## YPd$_{3}$In$_{2}$ (P$\bar{3}$m1)
DFT (r2SCAN) results
heat of formation: -0.8 eV per atom

## Hf4CoRh3 (I4/mmm)
DFT (r2SCAN) results
heat of formation: -0.8 eV per atom